Simulation summary

Task: estimate the TASK on r2SCAN geometries result for 4H-SiC (P63mc) doped with 3.8×10²⁰ cm⁻³ N (0.781% of the Si sublattice) (periodically repeated neutral dopants, k site coordinated by 4 C, r2SCAN lattice constants of the pristine host, site symmetry m, no SOC) (remark: not checked against measurements; another form is close in energy, and other methods may prefer it).
Answer: impurity potential seen by electrons 0.00 eV from EC at a crystal momentum transfer of 1.18 Å⁻¹ (rms matrix element × V_cell) 63 eV Å³

Q: What does harmonic transition-state theory on RPBE//rev-vdW-DF2 give for the reaction cyclo[CH(SiI2)CHCHCHCH]* → cyclo[CH(SiI)CHCHCHCH]* + I* on Ni/Si-terminated NiSi(010) (axes b < a < c)?
A: The log10(k_rev/s⁻¹) at 300 °C, per site at unit coverages is 7.7.

Task: estimate the HSE06 on r2SCAN geometries result for a Ga atom (bonded to 4 O at 1.83 to 1.88 Å) (the lower in coupling of 2 such) in amorphous Ga2O3 (quenched sample no. 6, free of defects) (remark: such values missed their lab check; a learned potential made the glass).
Answer: ⁷¹Ga quadrupolar coupling constant C_Q 8.5 MHz

Task: estimate the RPBE//rev-vdW-DF2 result for CH3CH2I* dissociation to C2H5* + I* on N(CH3)2/Mo(110) with 4.5 N(CH3)2 species/nm² (periodic surface cell of 1.12 square nanometres) (remark: not checked against measurements; the program warned about an electronic state; the layer rearranges into a higher form than its reference, and a lower one may exist).
Answer: reaction energy for separately adsorbed reactants and products -0.72 eV

Task: estimate the r2SCAN+rVV10 result for diamond(111), with one H on each top C atom, after replacing 18.3 H per nm² by F (in-plane supercell area: 0.88 nm2).
Answer: q_C from Bader analysis before modification, averaged over surface C that will bond to 1 added F 0.02 e, mean net atomic charge (Bader) after modification, surface C with 1 added F neighbors 0.64 e, dbb(C–C), mean over intact back bonds, before modification, surface C bonded to 1 added F 1.532 Å and mean bond distance from surface C carrying 1 added F to its back-bonded C neighbors, intact bonds, after modification 1.537 Å

Q: What does RPBE on rescaled r2SCAN geometries give for He bound to the Co vacancy in CoSi2 (cobalt silicide) [Fm-3m] (He surrounded by 8 Si and 5 Co, including the cost of creating the vacancy, relative to gas-phase He and pure elemental Co) (remark: not checked against measurements; a site further from the vacancy may bind it more)?
A: The heat of solution without zero-point correction is 4.19 eV and the ZPE-corrected solution energy (ZPE from r2SCAN) is 4.32 eV.

Q: What does DFT (PBEsol) give for magnesium and molybdenum co-doped ZrO2, antipolar orthorhombic phase (Pbca), at 3.12% and 3.12% of cation sites, respectively (zero stress, one Zr30MgMoO64 special quasirandom structure (SQS)) (remark: not checked against measurements)?
A: The shortest axis of the pseudocubic unit cell is 5.013 Å, the intermediate pseudocubic lattice parameter is 5.066 Å and the pseudocubic long-axis length is 5.236 Å.

Task: estimate the transition-state theory with Eckart tunneling on PBE0-D3(BJ)//ωB97X-D3(BJ) result for the gas-phase reaction Rh(Me-amd)(CO)2 + CH3CH2I → Rh(Me-amd)(C2H5)I(CO)2 (Me-amd: N,N'-dimethylacetamidinate) (remark: the same calculation in ωB97M-V missed its lab check on rates; may be far slower at low pressure; backside and radical paths weren't searched).
Answer: log10 of the bimolecular rate constant in cm³/(molecule·s) at 100 °C (high-pressure limit) -36.8, log10 of the bimolecular rate constant in cm³/(molecule·s) at 200 °C (high-pressure limit) -32.3, log10 of the bimolecular rate constant in cm³/(molecule·s) at 300 °C (high-pressure limit) -29.4 and log10 of the bimolecular rate constant in cm³/(molecule·s) at 400 °C (high-pressure limit) -27.3

Task: estimate the RPBE + harmonic transition-state theory on rescaled rev-vdW-DF2 geometries and vibrations result for inward diffusion of O at the TiN(100) surface (initial state: most stable surface site, final state: most stable subsurface site down to 2.15 Å, moving atom: the most weakly adsorbed of 4 O per cell (5.6 nm⁻²), others remain adsorbed) (remark: not checked against measurements; metastable, as a structure with a displaced host atom lies lower; a lower route may have been missed).
Answer: log₁₀(k/s⁻¹) at 200 °C -16.5, log₁₀(k/s⁻¹) at 300 °C -11.5 and log₁₀(k/s⁻¹) at 400 °C -8.0

Q: What does HSE06 ΔSCF on r2SCAN+rVV10 geometries give for a surface Al atom (bonded to 3 O, and to C of the adsorbate; 0.3 Å above the adsorbate-free surface's top heavy atom) beside intact adsorbed CF2 on bare alpha-Al2O3 (0001) (adsorption density 0.73 nm⁻²) (remark: its lab check passed, but had no case like this; at best metastable, as a reacted form is lower)?
A: The Al 2p3/2 chemical shift referenced to the substrate's own Al 2p3/2 line is 0.09 eV.

Q: What does r2SCAN+rVV10 give for a free-standing (010) slab of polar orthorhombic (Pca21) HfO2 with 6 cation layers (polarization axis c, -3% applied biaxial strain, adsorbate-free) (remark: not checked against measurements; it may have no barrier to the lower form; only metastable)?
A: The tensile surface stress along the 4.89 Å in-plane lattice vector (compression negative) is 3.95 N/m, the surface stress component perpendicular to the 4.89 Å axis (positive in tension) is 5.20 N/m and the shear surface stress abs(f12) (axis 1 along the 4.89 Å lattice vector) is 0.01 N/m.

Task: estimate the HSE06 (partly with r2SCAN force constants) + T-matrix result for a P dopant on an O site (P_{O}) in bixbyite In2O3 [Ia-3] (charge state +3, P relaxed off-center, resembling an interstitial–vacancy pair) (remark: not checked against measurements; the defect's scattering is probably a little low; a charged defect's resonance can depend on the cell's size).
Answer: lowest resonance frequency of phonon scattering from scattering phase shifts, sharp and broad resonances alike 2.0 THz

Task: estimate the r2SCAN on HSE06 geometries result for a Pt substitutional (Pt_{Ge}) in Ge (at the measured lattice, charge +1, spin 1/2, about C3v symmetry, nucleus: Ge with 4 Ge at 2.45 to 2.46 Å, 6.21 Å from the atom with the most spin, mean of 3 alike) (remark: sensitive to the k-mesh).
Answer: atomic spin population (Voronoi partitioning) 0.020 electrons

Task: estimate the DFT (r2SCAN) result for the 18 non-hydroxyl O atoms (those within 4 Å of the defect) at an O vacancy holding two H (charge +2; as one H on metal and a hydroxyl; the missing O was bonded to 1 Ga and 2 Zn; nearest metals Ga at 1.9 Å, Zn at 2.0 Å, Zn at 2.5 Å, Ga at 3.3 Å and Zn at 3.4 Å) in a-InGaZnO (In:Ga:Zn = 1:1:2) (remark: not checked against measurements; a learned potential made the glass; without the cell's charged background, about 0.2 eV higher per unit of positive charge).
Answer: average initial-state O 1s BE shift vs. the same atoms in the defect-free cell 0.29 eV

Task: estimate the r2SCAN+rVV10 result for a C atom (bonded to H, N and 2 C; one of 4 alike) of intact adsorbed bis(N,N'-diisopropylacetamidinato)magnesium on hydroxylated α-cristobalite SiO2(101) (single silanols, 4.9 OH/nm²) (adsorption density 0.61 nm⁻²) (remark: at best metastable, as a reacted form is lower).
Answer: length of the C–H bond 1.10 Å, length of the C–N bond 1.46 Å, d_min(C–C) 1.52 Å, longest C–C bond length 1.53 Å and z coordinate relative to the highest non-hydrogen atom of the slab without adsorbate 3.0 Å

Q: What does PBEsol with a finer k-mesh on r2SCAN+rVV10 geometries give for (001)-oriented polar orthorhombic Hf0.5Zr0.5O2 (space group Pca2_1) between short-circuited titanium-terminated TiN(111) electrodes (thickness 8 cation planes, ordered alloy, rock-salt TiN strained to the film's in-plane lattice, abrupt single-domain, P relative to the cubic fluorite reference, Al in place of the metal of the top interface's first electrode plane, P oriented toward the top interface) (remark: the same calculation in HSE06 missed its lab check; electrons in the film probably pin an interface's barrier; the film became distorted at an interface)?
A: The electron Schottky barrier height with polarization pointing away from the interface is 0.80 eV, the Φn (P pointing toward the interface) is 0.23 eV, the hole Schottky barrier height with polarization pointing away from the interface is 3.24 eV and the p-type Schottky barrier with polarisation pointing towards the interface is 3.80 eV.

Task: estimate the r2SCAN+rVV10 result for interstitial C in 3R-MoS2 [R3m].
Answer: d_min(C–S), q = -1 1.66 Å and d_min(C–S), q = -2 1.68 Å

Task: estimate the rev-vdW-DF2//r2SCAN+rVV10 result for the reaction As(CH3)3(g) → As(CH3)2* + CH3* (dissociative adsorption; As(CH3)2 goes to the As atom and CH3 to the In atom) at two bonded surface atoms (bare In and bare As) on InAs(110) surface without adsorbates (1.57 nm² simulation cell) (remark: not checked against measurements).
Answer: adsorption energy of the reactant before it reacts (negative values mean binding) -0.87 eV and reaction energy from separated reactants to product -0.67 eV

Q: What does harmonic transition-state theory on RPBE//rev-vdW-DF2 give for the reaction TiCpCl3* → TiCpCl2* + Cl* on Al-terminated Al3Ti(110) precovered with 7.1 CH3 per nm² (1.4 nm² cell) (remark: the layer has a lower arrangement that the search missed; the saddle has no imaginary mode on a rigid slab; the program warned about an electronic state; the search may have missed a lower arrangement of the layer; the layer is metastable; may be too fast, as any rise to the separated fragments isn't counted)?
A: The log10 of the reactive uptake coefficient at 300 °C, excluding site blocking by the layer is -20.1.

Task: estimate the harmonic transition-state theory on r2SCAN+rVV10//rev-vdW-DF2 result for the reaction Al(CH3)3F* → Al(CH3)2F* + CH3* on Al-terminated D0₂₃-ZrAl3(110) (remark: the same calculation in rev-vdW-DF2 missed its lab check on barriers; no saddle was found on the path).
Answer: log10(kf/s⁻¹) at 200 °C 9.9, log10(kf/s⁻¹) at 300 °C 10.5, log10(kf/s⁻¹) at 400 °C 11.0 and log10(k_rev/s⁻¹) at 300 °C, per site at unit coverages 6.1

Task: estimate the RPBE on r2SCAN geometries result for Sc migration by the vacancy mechanism in MoSi2 [I4/mmm] (on Mo's site, paired with a vacancy of Mo) (remark: not checked against measurements; an upper bound; activation energies built on it missed their lab check).
Answer: migration barrier within the (001) plane 5.78 eV, Em (3D), upper bound 8.24 eV and energy of the highest solute–vacancy exchange transition state above the lowest-energy solute–vacancy pair 2.95 eV

Task: estimate the r2SCAN+rVV10 result for a vdW bilayer of Al2Se3 with α-In2Se3-type layers stacked AbBcA BaCcB and their four-coordinate sides pointing away from each other (stacking notation starts at the bottom, capitals mark anions) (remark: not checked against measurements).
Answer: E_VBM − E_vac(top) at 0.24 of the way from Γ to M -4.876 eV, fraction of the VBM probability density in layer 1 from the bottom 59 %, fraction of the VBM probability density in layer 2 from the bottom 41 %, M-point conduction-band minimum (CBM) measured from the upper-surface vacuum level -2.921 eV, contribution of layer 1 from the bottom to the conduction band minimum 27 % and contribution of layer 2 from the bottom to the conduction band minimum 73 %

Task: estimate the optB88-vdW//rev-vdW-DF2 result for Ir(Me-amd)(CO)2 adsorbed on Ir(111) precovered with 23.6 B per nm² (1.61 nm² cell, Me-amd: N,N'-dimethylacetamidinate) (remark: the same calculation in rev-vdW-DF2 missed its lab check on clean surfaces; the surface itself rearranges; the layer rearranges into a higher form than its reference, and a lower one may exist; the search may have missed a lower arrangement of the layer).
Answer: E_ads (negative if bound) -3.14 eV and adsorption energy penalty vs. the clean surface (positive = weaker binding) 0.21 eV

Task: estimate the G0W0@ωB97X-D3(BJ)//ωB97X-D3(BJ) result for gaseous ZrEtCl2 (name: dichloro(ethyl)zirconium) (remark: not checked against measurements).
Answer: electron binding energy of occupied level 13, numbered downward from the highest with degenerate levels taken together 24.7 eV, electron binding energy of occupied level 14, numbered downward from the highest with degenerate levels taken together 36.3 eV and electron binding energy of occupied level 15, numbered downward from the highest with degenerate levels taken together 37.3 eV